SiGe (space group Iba2) by DFT-LDA (remark: doubtful: it includes the strain energy of another functional's geometry) → enthalpy of mixing ΔH_mix with respect to pure Ia-3 silicon and Ia-3 germanium 15.42 meV per atom
Si5Ge3 (space group P1) by revTPSS (remark: doubtful: it includes the strain energy of another functional's geometry) → enthalpy of mixing ΔH_mix with respect to pure Ia-3 silicon and Ia-3 germanium 24.23 meV per atom